Simulation summary

Within DFT (PBEsol), CdZn3 [Pmm2] (remark: doubtful: it relaxed to a cell whose proportions differ from the given one's by over 8%) is found to have a volume of 15.3 Å³ per atom. Within DFT (PBEsol), KAgBr2 [#164] is found to have a lowest optical-branch frequency at the BZ center (negative for an imaginary mode) of 62.55 1/cm, a direction-averaged optical dielectric constant of 3.860, a n∞ (orientational average) of 1.965 and a Δn (ne − no) of -0.099.